zinc-blende gallium monoarsenide, iridium on the gallium site, charge 0, spin 1, about Cs symmetry, nucleus: As with 1 Ir at 2.40 Å and 3 Ga at 2.45 to 2.49 Å, 2.4 Å from the atom with the most spin, mean of 2 alike
functional: r2SCAN on HSE06 geometries
remark: the ground state is unsure; the isotropic part lacks core polarization; in a test radical the isotropic part was over 25% off the all-electron value
isotropic ⁷⁵As hyperfine coupling a: 62.5 MHz
axial ⁷⁵As hyperfine coupling b (A∥ = a + 2b): 15.4 MHz